According to HSE06@PBE, KSrHfBiO6 (F-43m) (+2.25% biaxial strain in the (001) plane, other dimensions held) has a calculated smallest direct gap of 2.865 eV. At the DFT-PBE level, trigonal SnSi$_5$C$_6$ (No. 156) (3 GPa) shows a calculated smallest direct gap of 2.353 eV. According to HSE06@PBE, rhombohedral ordered Ge$_{0.25}$Si$_{0.75}$ (No. 160) (+1.5% isotropic strain within the (0001) plane) has a calculated smallest direct gap of 1.369 eV. In experiments on GaP0.5As0.5 (alloy, F-43m), the smallest direct gap is 2.04 eV (polycrystal, 1e+17 carriers per cm³, 300 K, electroreflectance). According to DFT-r2SCAN, trigonal ordered GaP$_{0.5}$As$_{0.5}$ (No. 156) has a calculated smallest direct gap of 1.262 eV.